DFT results

hexagonal tungsten carbide (P6̄m2), Pt dissolved, Δμi ≤ 0 and vacancy E_f ≥ 0 as the only bounds on the rich limits, no limits from other compounds by DFT (r2SCAN) (remark: this method missed its lab check) → equilibrium activation energy Q for diffusion via W vacancies in the W-rich limit, measured from its lowest-energy site 9.65 eV, Q (V_W mechanism, equilibrium, C-rich, from the most stable site) 9.19 eV